formula & space group & system & theory & density of states within about 0.2 eV of the Fermi level [states/eV per atom] \\
\hline
trigonal GaBNSb & P3m1 & under biaxial strain of +3.6% in the (0001) plane, other dimensions fixed & rSCAN & 0.132 \\